DFT results

Q: What does r2SCAN+U+rVV10 give for CaTiF5 in C2/c?
A: The density ρ is 2.93 g/cm³ and the energy above the lowest-energy combination of other phases is 11 meV atom⁻¹.

Task: estimate the r2SCAN+rVV10 result for dehydroxylated pyrophyllite (Al2Si4O11) in P-1.
Answer: density ρ 2.62 g/cm³, energy above the lowest-energy combination of other phases 56 meV atom⁻¹ and cohesive energy 6.52 eV per atom

Q: What does r2SCAN give for Ag2MgSiSe2S2 in C2?
A: The density ρ is 4.36 g/cm³, the energy above the lowest-energy combination of other phases is 66 meV atom⁻¹ and the cohesive energy is 3.57 eV per atom.

Task: estimate the r2SCAN result for W3MnB3 in Cmcm.
Answer: density ρ 14.51 g/cm³, energy above the lowest-energy combination of other phases 34 meV atom⁻¹, cohesive energy 6.91 eV per atom and density of states at the Fermi energy 0.41 per eV per atom

Task: estimate the r2SCAN result for Y3Pd2Ga9 in Immm.
Answer: density ρ 7.31 g/cm³, energy above the lowest-energy combination of other phases -7 meV atom⁻¹, cohesive energy 4.01 eV per atom and density of states at the Fermi energy 0.20 per eV per atom

Q: What does r2SCAN give for NdMg2RuO6 in Pc?
A: The density ρ is 5.78 g/cm³ and the energy above the lowest-energy combination of other phases is 33 meV atom⁻¹.

In experiments on FeSi (cubic, P213), the density is 6.1 g/cm³ (298 K).
Q: What does r2SCAN give for B2 iron monosilicide?
A: The density ρ is 6.87 g/cm³, the energy above the lowest-energy combination of other phases is 7 meV atom⁻¹, the cohesive energy is 4.94 eV per atom and the density of states at the Fermi energy is 0.13 per eV per atom.

When MgTi2O4 (spinel, Fd-3m) is measured, the density is 4.05 g/cm³ (pycnometry).
Task: estimate the r2SCAN result for spinel MgTi2O4 (spin-unpolarized).
Answer: density ρ 4.05 g/cm³, cohesive energy 6.28 eV per atom and density of states at the Fermi energy 0.631 per eV per atom